DFT results

At the r2SCAN+rVV10 level, NF3 (space group P213) shows a shear modulus of 4 GPa and a Young's modulus of 9 GPa. Measurements on AgGaS2 (I-42d) find a shear modulus of 19 GPa and a Young's modulus of 52 GPa. At the r²SCAN level, chalcopyrite AgGaS₂ (space group I-42d, #122) shows a shear modulus of 20 GPa and a Young's modulus of 55 GPa. At the r²SCAN level, Pb₃Re₃O₁₁ (space group Pn-3, #201) shows a shear modulus of 53 GPa and a Young's modulus of 141 GPa. According to r²SCAN, MgPtO3 (space group C2/m) has a shear modulus of 60 GPa and a Young's modulus of 152 GPa. According to r²SCAN, LiZnGaAs₂ (space group Fdd2, #43) has a shear modulus of 46 GPa and a Young's modulus of 111 GPa. At the r2SCAN+rVV10 level, Ba(IO3)2 (space group Cc) shows a shear modulus of 18.9 GPa and a Young's modulus of 48.1 GPa. According to r²SCAN, SrCaO₂ (space group R-3m, #166) has a shear modulus of 68 GPa and a Young's modulus of 167 GPa. According to r²SCAN, Sc₃SiTe₂ (space group P-3m1, #164) has a shear modulus of 43 GPa and a Young's modulus of 106 GPa. According to r2SCAN+U, CaCu₂O₃ (space group Cmmm, #65) has a shear modulus of 52 GPa and a Young's modulus of 137 GPa. According to r2SCAN+rVV10, Nd₂BiO₂ (space group P-3m1, #164) has a shear modulus of 19 GPa and a Young's modulus of 54 GPa. At the PBEsol level, HoScHg (space group Pnma, #62) shows a shear modulus of 36 GPa and a Young's modulus of 93 GPa. At the r²SCAN level, LiSnBi₃ (space group R3m, #160) shows a shear modulus of 10 GPa and a Young's modulus of 27 GPa. At the r²SCAN level, V₂CrGa (space group F-43m, #216) shows a shear modulus of 68 GPa and a Young's modulus of 172 GPa. According to r²SCAN, CoNiPt (space group Ama2, #40) has a shear modulus of 58 GPa and a Young's modulus of 161 GPa. At the r²SCAN level, AgNbO₃ (space group Pbcm, #57) shows a shear modulus of 49 GPa and a Young's modulus of 133 GPa. At the r²SCAN level, Cs3KHf2O6 (space group P63/mcm) shows a shear modulus of 30 GPa and a Young's modulus of 81 GPa. At the r²SCAN level, Zr3Al2SiN (space group Fd-3m) shows a shear modulus of 92 GPa and a Young's modulus of 229 GPa. At the r²SCAN level, ScTi2N3 (space group C2/m) shows a shear modulus of 192 GPa and a Young's modulus of 464 GPa. According to r²SCAN, ZnAl (space group R-3m, #166) has a shear modulus of 29 GPa and a Young's modulus of 78 GPa. According to r²SCAN, Li2Zr3N4 (space group R-3m) has a shear modulus of 133 GPa and a Young's modulus of 320 GPa. At the r²SCAN level, In₂Ga₃O₇ (space group C2/m, #12) shows a shear modulus of 66 GPa and a Young's modulus of 175 GPa. According to PBEsol, Y₂ScRu₂ (space group C2/c, #15) has a shear modulus of 34 GPa and a Young's modulus of 91 GPa. At the r²SCAN level, Ir₃Sn₃Ge₄ (space group Im-3m, #229) shows a shear modulus of 85 GPa and a Young's modulus of 213 GPa. At the r2SCAN+rVV10 level, Tl2CaTe2 (space group R-3m) shows a shear modulus of 16 GPa and a Young's modulus of 40 GPa.